crystal; symmetry; theory; result
Zn3Mg2S3Se2; #160; WC; calculated E_gap 1.9 eV
HfNF; #216; PBE; cell volume per atom 12 Å³/atom